Calculated properties

Compound; Space group; System; Method; Remark; Energy of formation [eV/atom]; experiment
CuPb4Se4S4; No. 160; -; RPBE; -; -0.1; -
Sn4Si3C; No. 6; -; DFT (PBE); -; 0.3; -
YGa3O6; No. 146; -; DFT (PBE); -; -2.2; -
Au2PdIn; P4/mmm; -; PET-MAD-S 1.6 (machine-learned potential); -; -0.3; -
W2MoReS8; No. 6; -; optB88-vdW; doubtful: it includes the strain energy of another functional's geometry; -0.8; -
Nb3VSe8; No. 156; -; DFT (PBE); doubtful: it includes the strain energy of another functional's geometry; -0.8; -
NaH2As3O9; No. 2; -; LAK; doubtful: it includes the strain energy of another functional's geometry; -1.4; -
GeSSe; No. 186; -; DFT (PBE); doubtful: it includes the strain energy of another functional's geometry; -0.1; -
WVMo2O8; No. 47; -; DFT (PBE); -; -2.0; -
Zr3TiMn8; No. 156; -; DFT (PBE); -; -0.2; -
CaSn2Sb2; No. 164; -; PET-OMAD-S (machine-learned potential); -; -0.3; -
ScRe6Sn6; No. 191; -; DFT (PBE); -; 0.3; -
FeNbAs2Cl2; No. 187; in the ferromagnetic phase; PBE+D3(BJ); -; -0.5; -
LaBiTi2O6; No. 123; -; SevenNet-l3i5 (machine-learned potential); -; -2.6; -
HfW2VO8; P-4m2; -; DFT (PBEsol); doubtful; -2.4; -
Ga3Al2BN6; No. 156; -; PET-OMAD-S (machine-learned potential); -; -0.8; -
Li2TaNbO6; Pmm2; -; SCAN; doubtful: it includes the strain energy of another functional's geometry; -2.8; -
Ni2CuAl3; No. 6; -; DFT (PBEsol); -; -0.3; -
Ag2CeYSe4; C2/m; -; DFT (PBEsol); -; -1.1; -
zirconium orthosilicate (ZrSiO4); No. 3; -; DFT (PBE); doubtful: it includes the strain energy of another functional's geometry; -3.0; ZrSiO4 (phase not stated): formation enthalpy = -2033 kJ/mol (298 K)
ZrGeSn2S4Se4; No. 156; -; rev-vdW-DF2; -; -0.6; -
lutetium orthotantalate (LuTaO4); No. 7; -; r2SCAN meta-GGA; -; -3.5; -
L21 NbRu2Al; -; -; r2SCAN meta-GGA; -; -0.8; -
Mo2Ru; No. 225; -; DFT (PBE); -; 0.7; -
h-tungstic oxide; No. 191; -; DFT (PBEsol); -; -2.2; WO3 (P21/c): formation enthalpy = -200.84 kcal/mol (298 K, yellow form)
Bi2MnFeO6; No. 123; -; DFT (PBE); -; -1.2; -
Sn2Mg3As2O2; No. 139; -; r2SCAN meta-GGA; -; -1.0; -
LiAgO; I4/mmm; started as I4/mmm; DFT (PBEsol); doubtful: it includes the strain energy of another functional's geometry; -1.0; -
Mg2Cd2Se3Te; No. 156; -; DFT (PBE); doubtful: it includes the strain energy of another functional's geometry; -0.8; -
Co3Pt2Si10; No. 139; -; SCAN; doubtful: it includes the strain energy of another functional's geometry; -0.5; -
BaPbHf2O6; No. 8; -; DFT (PBEsol); doubtful: it relaxed to a cell whose proportions differ from the given one's by over 8%; -3.0; -
magnesium hafnate (MgHfO3); No. 64; -; MACE-MPA-0 (machine-learned potential); -; -3.3; -